With r²SCAN, we obtain for an O atom (bonded to 2 In and 1 Zn; to 3 In and 1 Zn without the defect; 2.86 Å from the defect) at an O vacancy (charge +2; the missing O was bonded to 2 In and 1 Zn; nearest metals Zn at 2.4 Å, Zn at 2.6 Å, In at 2.7 Å, In at 3.0 Å and In at 3.1 Å) in amorphous 2:1:3 indium-gallium-zinc oxide (remark: not checked against measurements; a learned potential made the glass; without the cell's charged background, about 0.2 eV higher per unit of positive charge; with the core hole its sign may differ) an initial-state O 1s binding-energy shift (relative to its element's mean in the defect-free film) of 0.01 eV and an initial-state O 1s binding-energy shift (relative to the same atom without the defect) of -0.12 eV. Calculations on an O atom (bonded to 2 In and 2 Zn; 3.22 Å from the defect) at an O vacancy with one H 3.8 Å away (charge -1; as H on metal; the missing O was bonded to 1 Ga and 2 Zn; the metals nearest to the vacant site are In at 1.6 Å, In at 1.8 Å, Zn at 1.9 Å, Zn at 3.5 Å and In at 3.6 Å) in amorphous 5:1:3 indium-gallium-zinc oxide with r²SCAN (remark: not checked against measurements; a learned potential made the glass; it may ionize in a larger cell; metals trap two of the electrons, and in HSE06 such forms are almost never as stable as charge +1; without the cell's charged background, about 0.2 eV higher per unit of positive charge; with the core hole its sign may differ) yield an initial-state O 1s binding-energy shift (relative to its element's mean in the defect-free film) of 0.25 eV and an initial-state O 1s binding-energy shift (relative to the same atom without the defect) of 0.00 eV. With r²SCAN, we obtain for an O atom (bonded to 2 In and 2 Zn; 1.93 Å from the defect) at interstitial H (charge +1; as a hydroxyl; nearest metals Zn at 2.3 Å, Zn at 2.5 Å, In at 2.7 Å, In at 2.7 Å and In at 2.7 Å) in amorphous In-Zn oxide (In:Zn = 1:2) (remark: not checked against measurements; a learned potential made the glass; without the cell's charged background, about 0.2 eV higher per unit of positive charge; with the core hole its sign may differ) an initial-state O 1s binding-energy shift (relative to its element's mean in the defect-free film) of 0.50 eV and an initial-state O 1s binding-energy shift (relative to the same atom without the defect) of 0.23 eV. Calculations on an O atom (bonded to 1 Ga and 2 Zn; 3.60 Å from the defect) at interstitial H (charge -1; as H on metal; nearest metals Zn at 1.6 Å, Ga at 1.7 Å, Ga at 3.1 Å, Zn at 3.2 Å and Zn at 3.4 Å) in amorphous ternary oxide containing gallium and zinc in a mole ratio of 1 to 5 with r²SCAN (remark: not checked against measurements; a learned potential made the glass; usually not the lowest form at this charge; without the cell's charged background, about 0.2 eV higher per unit of positive charge; with the core hole its sign may differ) yield an initial-state O 1s binding-energy shift (relative to its element's mean in the defect-free film) of -0.33 eV and an initial-state O 1s binding-energy shift (relative to the same atom without the defect) of -0.14 eV. With r²SCAN, we obtain for an O atom (bonded to 3 Ga; 2.45 Å from the defect) (the lower in shift of 2 such) at an O vacancy holding one H (charge -1; as H on metal; the missing O was bonded to 3 Ga; nearest metals Ga at 1.7 Å, Ga at 1.9 Å, Ga at 2.1 Å, Ga at 3.1 Å and Ga at 3.3 Å) in Ga2O3 with an amorphous structure (remark: not checked against measurements; a learned potential made the glass; metals trap two of the electrons; includes a lasting rearrangement of the glass; without the cell's charged background, about 0.2 eV higher per unit of positive charge; with the core hole its sign may differ) an initial-state O 1s binding-energy shift (relative to its element's mean in the defect-free film) of 0.18 eV and an initial-state O 1s binding-energy shift (relative to the same atom without the defect) of 0.04 eV. With r²SCAN, we obtain for an O atom (bonded to 1 In and 2 Ga; 3.36 Å from the defect) at interstitial H (charge +1; as a hydroxyl; nearest metals Ga at 2.5 Å, In at 2.6 Å, In at 2.9 Å, Ga at 3.1 Å and Ga at 3.2 Å) in amorphous In-Ga oxide (In:Ga = 1:1) (remark: not checked against measurements; a learned potential made the glass; without the cell's charged background, about 0.2 eV higher per unit of positive charge; with the core hole its sign may differ) an initial-state O 1s binding-energy shift (relative to its element's mean in the defect-free film) of -0.30 eV and an initial-state O 1s binding-energy shift (relative to the same atom without the defect) of 0.14 eV. With r²SCAN, we obtain for an O atom (bonded to 1 In and 2 Ga; 3.62 Å from the defect) at an O vacancy (charge 0; the missing O was bonded to 1 In and 2 Ga; nearest metals Ga at 1.6 Å, Ga at 1.6 Å, In at 2.3 Å, Ga at 3.5 Å and Ga at 3.8 Å) in amorphous 2:3:1 indium-gallium-zinc oxide (remark: not checked against measurements; a learned potential made the glass; with the core hole its sign may differ) an initial-state O 1s binding-energy shift (relative to its element's mean in the defect-free film) of -0.30 eV and an initial-state O 1s binding-energy shift (relative to the same atom without the defect) of -0.07 eV. Calculations on an O atom (bonded to 1 In, 1 Ga and 1 Zn; 3.28 Å from the defect) at interstitial H (charge -1; as a hydroxyl; nearest metals Ga at 2.3 Å, Zn at 2.6 Å, Ga at 2.6 Å, In at 2.8 Å and Zn at 2.9 Å) in amorphous 1:4:1 indium-gallium-zinc oxide with r²SCAN (remark: not checked against measurements; a learned potential made the glass; metals trap two of the electrons, and in HSE06 such forms are almost never as stable as charge +1; includes a lasting rearrangement of the glass; without the cell's charged background, about 0.2 eV higher per unit of positive charge; with the core hole its sign may differ) yield an initial-state O 1s binding-energy shift (relative to its element's mean in the defect-free film) of -0.03 eV and an initial-state O 1s binding-energy shift (relative to the same atom without the defect) of 0.05 eV. Calculations on an O atom (bonded to 3 Ga; 3.20 Å from the defect) at interstitial H (charge -1; as a hydroxyl; nearest metals Ga at 2.5 Å, Ga at 2.5 Å, Ga at 2.5 Å, Ga at 2.6 Å and In at 2.8 Å) in amorphous ternary oxide containing indium and gallium in a mole ratio of 1 to 2 with r²SCAN (remark: not checked against measurements; a learned potential made the glass; metals trap two of the electrons, and in HSE06 such forms are almost never as stable as charge +1; includes a lasting rearrangement of the glass; without the cell's charged background, about 0.2 eV higher per unit of positive charge; with the core hole its sign may differ) yield an initial-state O 1s binding-energy shift (relative to its element's mean in the defect-free film) of 1.01 eV and an initial-state O 1s binding-energy shift (relative to the same atom without the defect) of 0.58 eV. Calculations on an O atom (bonded to 2 In and 2 Ga; 3.33 Å from the defect) at an O vacancy holding one H (charge +1; as H on metal; the missing O was bonded to 4 In; nearest metals In at 2.1 Å, In at 2.1 Å, In at 2.4 Å, In at 2.5 Å and Ga at 3.4 Å) in amorphous In-Ga oxide (In:Ga = 2:1) with r²SCAN (remark: not checked against measurements; a learned potential made the glass; without the cell's charged background, about 0.2 eV higher per unit of positive charge; with the core hole its sign may differ) yield an initial-state O 1s binding-energy shift (relative to its element's mean in the defect-free film) of 0.12 eV and an initial-state O 1s binding-energy shift (relative to the same atom without the defect) of 0.06 eV. With r²SCAN, we obtain for an O atom (bonded to 3 Ga; 2.52 Å from the defect) at an O vacancy holding one H (charge -1; as H on metal; the missing O was bonded to 3 Ga; nearest metals Ga at 1.9 Å, Ga at 2.0 Å, Ga at 2.5 Å, Ga at 2.9 Å and Zn at 3.0 Å) in amorphous ternary oxide containing gallium and zinc in a mole ratio of 5 to 1 (remark: not checked against measurements; a learned potential made the glass; metals trap two of the electrons; includes a lasting rearrangement of the glass; without the cell's charged background, about 0.2 eV higher per unit of positive charge; with the core hole its sign may differ) an initial-state O 1s binding-energy shift (relative to its element's mean in the defect-free film) of -0.04 eV and an initial-state O 1s binding-energy shift (relative to the same atom without the defect) of -0.25 eV. With r²SCAN, we obtain for an O atom (bonded to 1 In, 1 Ga and 1 Zn; 3.88 Å from the defect) at interstitial H (charge +1; as a hydroxyl; nearest metals Zn at 2.5 Å, Ga at 2.7 Å, In at 2.8 Å, Zn at 3.0 Å and Zn at 3.1 Å) in amorphous 1:3:6 indium-gallium-zinc oxide (remark: not checked against measurements; a learned potential made the glass; without the cell's charged background, about 0.2 eV higher per unit of positive charge; with the core hole its sign may differ) an initial-state O 1s binding-energy shift (relative to its element's mean in the defect-free film) of 0.37 eV and an initial-state O 1s binding-energy shift (relative to the same atom without the defect) of 0.21 eV. With r²SCAN, we obtain for an O atom (neighbours Ga at 1.85 Å (which has 4 O), In at 2.08 Å (6 O), In at 2.16 Å (6 O)) in amorphous ternary oxide containing indium and gallium in a mole ratio of 3 to 1 (pristine, quenched model 6) (remark: not checked against measurements; a learned potential made the glass) an initial-state O 1s binding-energy shift (relative to its element's mean in the defect-free film) of 0.00 eV. With r²SCAN, we obtain for an O atom (bonded to 1 In, 1 Ga and 2 Zn; 3.11 Å from the defect) at interstitial H (charge -1; as H on metal; nearest metals Zn at 1.6 Å, Zn at 1.7 Å, In at 2.9 Å, In at 2.9 Å and Zn at 3.0 Å) in amorphous 1:1:4 indium-gallium-zinc oxide (remark: not checked against measurements; a learned potential made the glass; usually not the lowest form at this charge; without the cell's charged background, about 0.2 eV higher per unit of positive charge; with the core hole its sign may differ) an initial-state O 1s binding-energy shift (relative to its element's mean in the defect-free film) of 0.18 eV and an initial-state O 1s binding-energy shift (relative to the same atom without the defect) of -0.11 eV. With r²SCAN, we obtain for an O atom (bonded to 1 In and 2 Ga; 2.37 Å from the defect) at an O vacancy (charge +2; the missing O was bonded to 3 Ga; nearest metals Ga at 1.6 Å, Ga at 2.4 Å, Ga at 3.1 Å, In at 3.3 Å and Ga at 3.6 Å) in amorphous ternary oxide containing indium and gallium in a mole ratio of 1 to 5 (remark: not checked against measurements; a learned potential made the glass; includes a lasting rearrangement of the glass; without the cell's charged background, about 0.2 eV higher per unit of positive charge; with the core hole its sign may differ) an initial-state O 1s binding-energy shift (relative to its element's mean in the defect-free film) of 0.30 eV and an initial-state O 1s binding-energy shift (relative to the same atom without the defect) of 0.39 eV. Calculations on an O atom (bonded to 1 Ga and 3 Zn; 2.97 Å from the defect) at an O vacancy holding one H (charge +1; as H on metal; the missing O was bonded to 1 Ga and 3 Zn; nearest metals Zn at 1.8 Å, Zn at 1.9 Å, Zn at 2.8 Å, Ga at 3.0 Å and Zn at 3.2 Å) in amorphous ternary oxide containing gallium and zinc in a mole ratio of 1 to 2 with r²SCAN (remark: not checked against measurements; a learned potential made the glass; includes a lasting rearrangement of the glass; without the cell's charged background, about 0.2 eV higher per unit of positive charge; with the core hole its sign may differ) yield an initial-state O 1s binding-energy shift (relative to its element's mean in the defect-free film) of 0.15 eV and an initial-state O 1s binding-energy shift (relative to the same atom without the defect) of -0.03 eV. Calculations on an O atom (bonded to 3 In and 1 Ga; 3.09 Å from the defect) at an O vacancy holding one H (charge +1; as H on metal; the missing O was bonded to 1 In and 2 Zn; nearest metals Zn at 1.9 Å, In at 1.9 Å, Zn at 1.9 Å, Ga at 3.5 Å and Ga at 3.7 Å) in amorphous 1:2:1 indium-gallium-zinc oxide with r²SCAN (remark: not checked against measurements; a learned potential made the glass; includes a lasting rearrangement of the glass; without the cell's charged background, about 0.2 eV higher per unit of positive charge; with the core hole its sign may differ) yield an initial-state O 1s binding-energy shift (relative to its element's mean in the defect-free film) of 0.41 eV and an initial-state O 1s binding-energy shift (relative to the same atom without the defect) of 0.21 eV. Calculations on an O atom (bonded to 4 In; 3.59 Å from the defect) at interstitial H (charge -1; as H on metal; nearest metals Zn at 1.7 Å, In at 2.1 Å, In at 2.2 Å, In at 3.0 Å and In at 3.0 Å) in amorphous ternary oxide containing indium and zinc in a mole ratio of 2 to 1 with r²SCAN (remark: not checked against measurements; a learned potential made the glass; usually not the lowest form at this charge; without the cell's charged background, about 0.2 eV higher per unit of positive charge; with the core hole its sign may differ) yield an initial-state O 1s binding-energy shift (relative to its element's mean in the defect-free film) of -0.23 eV and an initial-state O 1s binding-energy shift (relative to the same atom without the defect) of -0.04 eV. Calculations on an O atom (bonded to 1 In, 1 Ga and 2 Zn; to 1 Ga and 3 Zn without the defect; 2.51 Å from the defect) at interstitial H (charge -1; as H on metal; nearest metals Ga at 1.7 Å, Zn at 1.7 Å, Zn at 2.7 Å, Ga at 3.3 Å and Ga at 3.3 Å) in InGaZnO4 with an amorphous structure with r²SCAN (remark: not checked against measurements; a learned potential made the glass; usually not the lowest form at this charge; includes a lasting rearrangement of the glass; without the cell's charged background, about 0.2 eV higher per unit of positive charge; with the core hole its sign may differ) yield an initial-state O 1s binding-energy shift (relative to its element's mean in the defect-free film) of 0.28 eV and an initial-state O 1s binding-energy shift (relative to the same atom without the defect) of -0.43 eV. Calculations on an O atom (bonded to 2 Ga and 2 Zn; 3.35 Å from the defect) at interstitial H (charge +1; as a hydroxyl; nearest metals Ga at 2.3 Å, Ga at 2.5 Å, Ga at 2.5 Å, Ga at 2.7 Å and Zn at 2.8 Å) in amorphous Ga-Zn oxide (Ga:Zn = 2:1) with r²SCAN (remark: not checked against measurements; a learned potential made the glass; includes a lasting rearrangement of the glass; without the cell's charged background, about 0.2 eV higher per unit of positive charge; with the core hole its sign may differ) yield an initial-state O 1s binding-energy shift (relative to its element's mean in the defect-free film) of 0.64 eV and an initial-state O 1s binding-energy shift (relative to the same atom without the defect) of 0.01 eV. With r²SCAN, we obtain for an O atom (bonded to 3 In; 3.84 Å from the defect) at an O vacancy holding one H (charge +1; as H on metal; the missing O was bonded to 4 In; nearest metals In at 2.0 Å, In at 2.4 Å, In at 2.4 Å, In at 2.9 Å and In at 3.4 Å) in amorphous ternary oxide containing indium and zinc in a mole ratio of 5 to 1 (remark: not checked against measurements; a learned potential made the glass; without the cell's charged background, about 0.2 eV higher per unit of positive charge; with the core hole its sign may differ) an initial-state O 1s binding-energy shift (relative to its element's mean in the defect-free film) of 0.27 eV and an initial-state O 1s binding-energy shift (relative to the same atom without the defect) of 0.04 eV. Calculations on an O atom (neighbours Ga at 1.84 Å (which has 4 O), Zn at 1.87 Å (3 O), Zn at 1.91 Å (4 O); 3.13 Å from the defect) at an O vacancy holding one H (charge +1; as H on metal; the missing O was bonded to 1 Ga and 2 Zn; nearest metals Ga at 1.7 Å, Zn at 2.0 Å, Zn at 2.2 Å, Zn at 2.9 Å and Zn at 3.8 Å) in amorphous Ga-Zn oxide (Ga:Zn = 1:1) with r²SCAN (remark: not checked against measurements; a learned potential made the glass; without the cell's charged background, about 0.2 eV higher per unit of positive charge; with the core hole its sign may differ) yield an initial-state O 1s binding-energy shift (relative to its element's mean in the defect-free film) of -0.54 eV and an initial-state O 1s binding-energy shift (relative to the same atom without the defect) of 0.41 eV. Calculations on an O atom (bonded to 1 In and 3 Zn; 3.46 Å from the defect) at an O vacancy (charge +2; the missing O was bonded to 4 Zn; nearest metals Zn at 1.8 Å, Zn at 1.9 Å, Zn at 2.0 Å, Zn at 2.1 Å and Zn at 3.0 Å) in amorphous ternary oxide containing indium and zinc in a mole ratio of 1 to 3 with r²SCAN (remark: not checked against measurements; a learned potential made the glass; without the cell's charged background, about 0.2 eV higher per unit of positive charge; with the core hole its sign may differ) yield an initial-state O 1s binding-energy shift (relative to its element's mean in the defect-free film) of 0.81 eV and an initial-state O 1s binding-energy shift (relative to the same atom without the defect) of -0.11 eV. With r²SCAN, we obtain for an O atom (bonded to 2 Ga and 1 Zn; 3.91 Å from the defect) at interstitial H (charge -1; as H on metal; nearest metals Zn at 1.6 Å, In at 1.9 Å, In at 2.8 Å, Ga at 3.1 Å and In at 3.4 Å) in amorphous 3:2:1 indium-gallium-zinc oxide (remark: not checked against measurements; a learned potential made the glass; usually not the lowest form at this charge; includes a lasting rearrangement of the glass; without the cell's charged background, about 0.2 eV higher per unit of positive charge; with the core hole its sign may differ) an initial-state O 1s binding-energy shift (relative to its element's mean in the defect-free film) of 0.10 eV and an initial-state O 1s binding-energy shift (relative to the same atom without the defect) of -0.18 eV.